CH3OH(ads) → CH2OH(ads) + H(ads) on Mo(321) at a CH2CHCH2 precoverage of 2.7 nm⁻², 1.11 nm² cell
functional: harmonic transition-state theory on RPBE//rev-vdW-DF2
remark: the layer rearranges into a higher form than its reference, and a lower one may exist; any barrier to entering the layer is left out
log₁₀ of the reaction probability per gas-surface collision at 300 °C, without blocking by the layer: -13.2

reaction Ru(acac)2(CO)2* → Ru(acac)2(CO)* + CO* on Al-terminated RuAl(100) precovered with 14.9 Al per nm², 1.61 nm² cell, acac: acetylacetonate
functional: harmonic transition-state theory on RPBE//rev-vdW-DF2
remark: the layer is metastable; may be too fast, as any rise to the separated fragments isn't counted
log10 of the reaction probability per incident gas molecule at 300 °C: -18.8

the reaction N2H4* → NH2NH* + H* on Ru(0001) precovered with 1.3 dmpd per nm², 1.59 nm² cell, dmpd: 2,4-dimethylpentadienyl
functional: harmonic transition-state theory on RPBE//rev-vdW-DF2
remark: any barrier to entering the layer is left out
log₁₀ of the reaction probability per gas-surface collision at 300 °C, without blocking by the layer: -6.1

reaction AlH3(N(CH3)3)* → AlH3* + N(CH3)3* on Al-terminated Al3Ti(110) precovered with 10.0 Cl per nm², 1.4 nm² cell
functional: harmonic transition-state theory on RPBE//rev-vdW-DF2
remark: the layer has a lower arrangement that the search missed; the barrier may be too high, as the path starts above the reactants' lowest state; the saddle has no imaginary mode on a rigid slab; the surface itself rearranges; the layer rearranges into a higher form than its reference, and a lower one may exist; may include a further rebuilding of the surface; may be too fast, as any rise to the separated fragments isn't counted
log₁₀ of the reaction probability per gas-surface collision at 300 °C, without blocking by the layer: -23.7

reaction AlCpI2* → AlCpI* + I* on Al/Cu-terminated η2-CuAl(001) (axes b < c < a)
functional: harmonic transition-state theory on r²SCAN+rVV10//rev-vdW-DF2
remark: the same calculation in rev-vdW-DF2 missed its lab check on barriers; the barrier may be too low, as DFT didn't follow the whole path
log10 of the reaction probability per incident gas molecule at 300 °C: 0.0

decomposition of surface-bound SiH(CH3)3 to surface-bound Si(CH3)3 and H on Ir(111) with 7.8 coadsorbed Cl atoms per nm², 1.03 nm² cell
functional: harmonic transition-state theory on r²SCAN+rVV10//rev-vdW-DF2
remark: the same calculation in rev-vdW-DF2 missed its lab check on clean surfaces' barriers; the search may have missed a lower arrangement of the layer; any barrier to entering the layer is left out; may be too fast, as any rise to the separated fragments isn't counted
log₁₀ of the reaction probability per gas-surface collision at 300 °C, without blocking by the layer: -4.7

elementary step RuCl2(CO)3* → RuCl(CO)3* + Cl* on RuSi(110) (CsCl structure, Ru/Si termination) precovered with 5.1 Cl nm⁻², 0.97 nm² cell
functional: harmonic transition-state theory on RPBE//rev-vdW-DF2
remark: the surface itself rearranges; the layer rearranges into a higher form than its reference, and a lower one may exist; may be too fast, as any rise to the separated fragments isn't counted
log₁₀ of the reaction probability per gas-surface collision at 300 °C, without blocking by the layer: -12.7

splitting of surface-bound SiH3Cl into adsorbed SiH3 and one chlorine adatom on the silicon-terminated (10-12) face of NbSi2 precovered with 16.3 fluorine atoms per square nanometer, 1.53 nm² cell
functional: harmonic transition-state theory on r²SCAN+rVV10//rev-vdW-DF2
remark: the same calculation in rev-vdW-DF2 missed its lab check on clean surfaces' barriers; the layer has a lower arrangement that the search missed; the barrier may be too high, as the path starts above the reactants' lowest state; the saddle has no imaginary mode on a rigid slab; the surface itself rearranges; the layer rearranges into a higher form than its reference, and a lower one may exist; may include a further rebuilding of the surface
log₁₀ of the reaction probability per gas-surface collision at 300 °C, without blocking by the layer: -33.0